Q: What does r2SCAN give for Pd5GaSi (space group P4/mmm)?
A: The field gradient Vzz (Ga) is -0.99 ×10²¹ V/m², the field gradient's asymmetry (Ga) is 0.00, the quadrupole coupling size (Ga) is 4.09 MHz, the highest NQR line (Ga) is 2.04 MHz, the field gradient Vzz (Si) is -0.38 ×10²¹ V/m² and the field gradient's asymmetry (Si) is 0.00.

Q: What does r2SCAN give for tetragonal cesium hydrogen difluoride?
A: The field gradient Vzz (Cs) is -3.34 ×10²¹ V/m², the field gradient's asymmetry (Cs) is 0.00, the quadrupole coupling size (Cs) is 0.277 MHz, the highest NQR line (Cs) is 0.059 MHz, the field gradient Vzz (H) is 0.77 ×10²¹ V/m² and the field gradient's asymmetry (H) is 0.04.